BEEF-vdW on rev-vdW-DF2 geometries predicts that an ordered monolayer of the thiol C12H23F3S (R-SH → RS* + ½ H2, R = 12,12,12-trifluorododecyl) on bare Ni(111) substrate (grafting density 4.81 molecules/nm², 1 per simulation cell) (remark: not checked against measurements; uncertain by about 0.2 μB) has a change in the ferromagnetic slab's spin moment on coating of -0.4 μB per molecule.